Calculations on hexagonal BaCu2Ga (P6_3/mmc, hexagonal) with r2SCAN+rVV10, for the best-conducting or the mean polarisation yield a lowest plasmon energy ħω_p (highest-conductivity or averaged polarization) of 3.09 eV.
With r2SCAN, for the best-conducting or the mean polarisation, we obtain for orthorhombic YNiAlSi (Cmcm, orthorhombic) a lowest plasmon energy ħω_p (highest-conductivity or averaged polarization) of 15.73 eV.